crystal, symmetry, system, functional, remark, E_f [eV atom⁻¹], expt.
AsIn₈PSb₆, Imm2, -, DFT-PBE, -, -0.12, -
MoNbW, Fmm2, -, PET-OMat-S (machine-learned potential), -, -0.05, -
Ge2SSe, P21/m, "sheet, 1 layer", SevenNet-l3i5 (machine-learned potential), doubtful: it includes the strain energy of another functional's geometry, -0.20, -
Mo₂S₆Zr, Cm, -, PET-MAD-S 1.6 (machine-learned potential), doubtful: it includes the strain energy of another functional's geometry, -1.13, -
Al₆As₃NP₂, Cm, -, DFT-PBE, doubtful: it includes the strain energy of another functional's geometry, -0.54, -
AgPt, P6̄m2, -, PET-OMat-S (machine-learned potential), -, -0.05, -
Fe2PBr, P4mm, -, DFT (LDA), doubtful: it includes the strain energy of another functional's geometry, -0.11, -
GaIn₃P₄, Amm2, -, DFT-PBEsol, -, -0.23, -
Cd5Hg2ZnSe8, Cm, -, DFT (LDA), doubtful: it includes the strain energy of another functional's geometry, -0.45, -
Hf₂N₂O, C2/m, -, MACE-MPA-0 (machine-learned potential), -, -2.27, -
PdPtSi, P6̄2m, -, vdW-DF-C09, doubtful: it includes the strain energy of another functional's geometry, -0.73, -
Fe₆Ge₂LiSi₂, R3m, -, DFT-PBEsol, -, -0.31, -
N₃Nb₃Si₂Zr₂, Cm, -, DFT (r2SCAN), doubtful: it includes the strain energy of another functional's geometry, -0.97, -
C₂MoN₄Ta₄W, Cm, -, DFT (r2SCAN), -, -0.78, -
calcium diiodide (CaI₂), Pnnm, -, MS2, doubtful: it includes the strain energy of another functional's geometry, -1.79, CaI2 (P-3m1): formation enthalpy -128.3 kcal/mol (298 K)
CdSeTeZn, P3m1, -, DFT-PBEsol, -, -0.42, -
Hf₂Si₈TaZr, C222, -, DFT (r2SCAN), doubtful: it includes the strain energy of another functional's geometry, -0.48, -
AlGa₄In₂O₁₂Sc, P1, -, SevenNet-0 (machine-learned potential), -, -2.16, -
Cd₂MgTe₄Zn, Cm, -, PET-OMat-S (machine-learned potential), -, -0.56, -
chalcopyrite silver aluminium diselenide, -, -, DFT-PBEsol, -, -0.57, -
AsCl₂PSn₂, Pm, -, DFT (LDA), doubtful: it includes the strain energy of another functional's geometry, -0.40, -
spinel zinc indate, -, -, DFT-PBE, doubtful: it includes the strain energy of another functional's geometry, -1.51, -
Cu3Se2, P-421m, -, rVV10, doubtful: it includes the strain energy of another functional's geometry, -0.07, formation enthalpy -96.8 kJ/mol (298 K)
HgPbTe₂, R3m, -, PET-OMat-S+D3(BJ) (machine-learned potential), -, -0.05, -
HgSeTe₂Zn₂, P3m1, -, DFT-PBE, doubtful: it includes the strain energy of another functional's geometry, -0.32, -
SiGe3O8, P3m1, -, DFT-PBEsol, -, -1.89, -
Ni₂SSe, P6̄m2, -, DFT-PBEsol, -, -0.32, -
Bi₂BrClO₂, Imma, "two-dimensional (2D) nanosheet, 1 layer", PBE+D3(BJ), -, -1.30, -
As₂Ca₃O₈, R3̄m, -, DFT-PBEsol, -, -2.33, As2Ca3O8 (R3c): formation enthalpy -3330.5 kJ/mol (298 K)
Ca₄Hf₃S₁₂Zr, Pm, -, DFT-PBE, doubtful: it includes the strain energy of another functional's geometry, -1.84, -
Ag₄Al₃GaO₈, R3̄m, -, DFT-PBEsol, -, -1.87, -
copper tantalum telluride (Cu₃TaTe₄), P4̄3m, -, DFT-PBEsol, -, -0.22, -